DFT results

An O atom (bonded to 2 Ga and 1 Zn; 2.94 Å from the defect) at interstitial H (charge -1; as a hydroxyl; nearest metals Ga at 2.3 Å, Ga at 2.6 Å, In at 2.9 Å, Ga at 2.9 Å and Zn at 3.0 Å) in non-crystalline InGaZnO4 formed by cooling at 270 kelvin per picosecond was studied in r2SCAN (remark: such values missed their lab check; a learned potential made the glass; metals trap two of the electrons, and in HSE06 such forms are almost never as stable as charge +1; includes a lasting rearrangement of the glass), where its ¹⁷O C_Q equals -4.09 MHz and its EFG tensor asymmetry equals 0.70.